Calculated properties

Formula  Space group  Case  Method  Remark  Energy barrier [eV]
Ta  Im-3m, cubic  vacancy-mediated jump of one Co solute atom into an adjacent vacant Ta site, jump vector (0.5, 0.5, 0.5) in fractional coordinates, jump length 2.86 Å  PBEsol  not checked against measurements  1.09
Mo  Im-3m, cubic  vacancy-mediated jump of one Sn solute atom into an adjacent vacant Mo site, jump vector (0.5, 0.5, 0.5) in fractional coordinates, jump length 2.73 Å  PBEsol  not checked against measurements  0.49